Ba2Cu5O10 [P2/m], (11-2) surface | r2SCAN | surface energy 0.3 J/m2
InSe [R-3], (12-30) facet | r2SCAN+rVV10 (remark: may be polar) | surface energy 0.4 J/m2